- CF2C(O)O(a) → CFC(O)O(a) + F(a) on the Ru(0001) facet: rev-vdW-DF2 (remark: this method missed its lab check) Ea from the adsorbed reactant 0.43 eV
- reaction cyclo[C(CH2CH3)(O)CHCHCHCHCH]* → PhEt* + O* on Mo(321), PhEt: ethylbenzene: rev-vdW-DF2 (remark: this method missed its lab check) Ea from the adsorbed reactant 0.25 eV